Simulation summary

## Li3Ni4Ge2 (P-3m1), double counting: fixed, kelvin: 600
r²SCAN+DMFT at 600 K with a fixed double counting results
proportion of states on the magnetic ions at the poorer edge of the DMFT band gap, defined as 0 if the gap is absent or set by a broad band: 0.00 %

## LaCo2As2 (I4/mmm), double counting: fixed, kelvin: 600
r²SCAN+DMFT at 600 K with a fixed double counting results
proportion of states on the magnetic ions at the poorer edge of the DMFT band gap, defined as 0 if the gap is absent or set by a broad band: 0.00 %

## hexagonal Fe3Sn, double counting: fixed, kelvin: 600
r²SCAN+DMFT at 600 K with a fixed double counting results
proportion of states on the magnetic ions at the poorer edge of the DMFT band gap, defined as 0 if the gap is absent or set by a broad band: 0.00 %

## VAu4 (I4/m), double counting: fixed, kelvin: 600
r²SCAN+DMFT at 600 K with a fixed double counting results
proportion of states on the magnetic ions at the poorer edge of the DMFT band gap, defined as 0 if the gap is absent or set by a broad band: 0.00 %

## Fe7Ni3 (C2/m), double counting: fixed, kelvin: 600
r²SCAN+DMFT at 600 K with a fixed double counting results
proportion of states on the magnetic ions at the poorer edge of the DMFT band gap, defined as 0 if the gap is absent or set by a broad band: 0.00 %

## FeAl5 (I4/mcm), double counting: fixed, kelvin: 600
r²SCAN+DMFT at 600 K with a fixed double counting results
proportion of states on the magnetic ions at the poorer edge of the DMFT band gap, defined as 0 if the gap is absent or set by a broad band: 0.00 %

## strontium cobaltite (C2/m), u: 8.1, double counting: fixed, kelvin: 600
r²SCAN+DMFT at 600 K with U = 8.1 eV and a fixed double counting results
proportion of states on the magnetic ions at the poorer edge of the DMFT band gap, defined as 0 if the gap is absent or set by a broad band: 0.00 %

## MnNi2 (I4_1/amd), double counting: fixed, kelvin: 1000
r²SCAN+DMFT at 1000 K with a fixed double counting results
proportion of states on the magnetic ions at the poorer edge of the DMFT band gap, defined as 0 if the gap is absent or set by a broad band: 0.00 %